Computed values

Compound	Symmetry	Case	Functional	Remark	Result
orthorhombic Ti3Nb2N5	Immm	(001) facet, 22.8 Å thick	GGA-PBEsol	-	DOS within ~0.2 eV of E_F 0.457 states/eV per atom
3R-tantalum disulphide	-	two-dimensional (2D) nanosheet, 1-layer slab	optB88-vdW	-	DOS within ~0.2 eV of E_F 0.775 states/eV per atom
tetragonal LaAgCoGe2	I-4m2	-	GGA-PBEsol	-	DOS within ~0.2 eV of E_F 0.743 states/eV per atom; spin polarization near the Fermi level -48.13 %; maximum local spin moment 1.208 Bohr magnetons
tetragonal HfZr2CN2	I4mm	(110) facet, 6.9 Å thick	GGA-PBE	-	DOS within ~0.2 eV of E_F 0.246 states/eV per atom
hexagonal TiNbAlC	P6_3mc	-	GGA-PBE	-	DOS within ~0.2 eV of E_F 0.350 states/eV per atom; arithmetic mean of the Voigt and Reuss shear moduli 115.0 GPa; VRH-averaged elastic modulus E 278.0 GPa; C11 315.8 GPa; C12 85.95 GPa; C13 89.22 GPa
tetragonal MnGaSn	P4/nmm	(100) facet, 8.1 Å thick	LDA	-	DOS within ~0.2 eV of E_F 0.616 states/eV per atom; spin polarization near the Fermi level -18.41 %; maximum local spin moment 2.472 Bohr magnetons
TiGeSi	-	slab model of the (010) surface, ca. 8 Å thick, in the ordered crystal's own setting, outermost Ge sites occupied by Sn	LDA	-	DOS within ~0.2 eV of E_F 0.656 states/eV per atom
tetragonal CoNiSi4	P4/mmm	(101) facet, 6.2 Å thick	LDA	doubtful	DOS within ~0.2 eV of E_F 0.221 states/eV per atom
cubic indium monobismuthide	F-43m	(110) facet, 14.5 Å thick	GGA-PBE	doubtful	DOS within ~0.2 eV of E_F 0.052 states/eV per atom
monoclinic TiVGe2Si2	C2	(100) facet, 6.3 Å thick	r²SCAN	-	DOS within ~0.2 eV of E_F 0.627 states/eV per atom
HfSnSe3Te	Cm	sheet, 2 layers	PBE+D3(BJ)	-	DOS within ~0.2 eV of E_F 0.215 states/eV per atom
metallic silver	-	(111) facet, 11.7 Å thick	GGA-PBE	-	DOS within ~0.2 eV of E_F 0.273 states/eV per atom
monoclinic Hf2TaS5Se	Cm	two-dimensional (2D) nanosheet, 2L	LDA	-	DOS within ~0.2 eV of E_F 0.301 states/eV per atom
Ta3GeSi5	C2	(001) surface, 19.9 Å film	r²SCAN	-	DOS within ~0.2 eV of E_F 0.500 states/eV per atom
tetragonal ZrCuSi2	P4/nmm	(100) facet, 5.5 Å thick	WC	-	DOS within ~0.2 eV of E_F 0.525 states/eV per atom
rhombohedral CoBi2Se4	R-3m	two-dimensional (2D) nanosheet, 2L	rev-vdW-DF2	-	DOS within ~0.2 eV of E_F 0.355 states/eV per atom; spin polarization near the Fermi level 79.30 %; maximum local spin moment 0.869 Bohr magnetons
orthorhombic FeCoB	Fmmm	(110) facet, 7.1 Å thick	LDA (VWN)	-	DOS within ~0.2 eV of E_F 0.818 states/eV per atom; spin polarization near the Fermi level -32.28 %; maximum local spin moment 2.543 Bohr magnetons
orthorhombic MgSnO2I2	Pmm2	-	PBE+D3	-	DOS within ~0.2 eV of E_F 0.192 states/eV per atom
ZrTiN	Cmmm	(100) surface, 13.9 Å film	GGA-PBEsol	-	DOS within ~0.2 eV of E_F 0.642 states/eV per atom
TiIrO4	-	slab model of the (100) surface, ~10 Å slab cut parallel to {110} of the tetragonal parent structure, with Se occupying the outermost O sites	LDA	-	DOS within ~0.2 eV of E_F 0.609 states/eV per atom
ZrTaIr2Si2	Pmn21	(100) surface, 7.7 Å film	GGA-PBEsol	-	DOS within ~0.2 eV of E_F 0.684 states/eV per atom
rhombohedral TiNbRu4Al2	R-3m	(10-10) facet, 5.0 Å thick	GGA-PBEsol	-	DOS within ~0.2 eV of E_F 0.773 states/eV per atom
niobium hemicarbide	-	slab model of the (10-10) surface, film thickness ~8 Å	WC	-	DOS within ~0.2 eV of E_F 0.864 states/eV per atom
trigonal Au2CuSn3	P-3m1	(10-10) facet, 3.7 Å thick	GGA-PBE	doubtful	DOS within ~0.2 eV of E_F 0.587 states/eV per atom
tetragonal Ag2NiSn	P4/nmm	-	GGA-PBEsol	-	DOS within ~0.2 eV of E_F 0.416 states/eV per atom
PtNiSi2	Pmn21	(100) surface, 3.5 Å film	GGA-PBEsol	-	DOS within ~0.2 eV of E_F 0.679 states/eV per atom
bcc elemental iron	-	(001) facet, 8.5 Å thick	RPBE	-	DOS within ~0.2 eV of E_F 0.908 states/eV per atom; spin polarization near the Fermi level -51.89 %; maximum local spin moment 3.134 Bohr magnetons
MnP-type nickel monosilicide	Pnma	(001) facet, 8.4 Å thick	GGA-PBE	-	DOS within ~0.2 eV of E_F 0.523 states/eV per atom
cubic tantalum monoboride	Fm-3m	(001) facet, 9.2 Å thick	GGA-PBEsol	-	DOS within ~0.2 eV of E_F 0.206 states/eV per atom
CdZnSb4	F222	-	r2SCAN+SOC	doubtful	DOS within ~0.2 eV of E_F 0.022 states/eV per atom
trigonal FeCo2Si6	P-3m1	(10-10) facet, 13.0 Å thick	GGA-PBEsol	doubtful	DOS within ~0.2 eV of E_F 0.601 states/eV per atom
trigonal PtSeTe	P3m1	(11-20) facet, 7.9 Å thick	GGA-PBEsol	-	DOS within ~0.2 eV of E_F 0.678 states/eV per atom